DFT results

According to vdW-DF2, a Zn substitutional on Cu in BaNiCu2 (space group R-3m) (1 out of 16) has a N(E) within ~0.4 eV of E_F of 0.642 states/eV per atom.

According to SCAN+rVV10, a (10-10) slab of Sr2CdO3 (space group P-3m1) (9.2 Å thick) (remark: doubtful: it includes the strain energy of another functional's geometry) has a surface energy σ of 1.5 J/m^2.

At the HISS level, Rb2LiRhH6 (space group P-3m1) shows a theoretical maximum gap around the Fermi energy of 5.180 eV and a theoretical energy separation between the highest filled and lowest empty states of 5.180 eV.

According to r²SCAN, a (110) slab of NbAu4 (space group I4/m) (13.5 Å thick) has a surface energy σ of 1.1 J/m^2.